DFT results

[r2SCAN meta-GGA] La3YO6 (Ia-3): electrons per atom (filled shells, La 5d) = 1.2, band centre from the valence band top (filled shells, La 5d) = -1.80 eV, electrons per atom (filled shells, La 4f) = 0.2, band centre from the valence band top (filled shells, La 4f) = -0.96 eV, electrons per atom (filled shells, Y 4d) = 1.1, band centre from the valence band top (filled shells, Y 4d) = -1.78 eV
[r²SCAN+rVV10] GaInMgSe4 (No. 82): electrons per atom (filled shells, Se 4p) = 4.7, band centre from the valence band top (filled shells, Se 4p) = -1.93 eV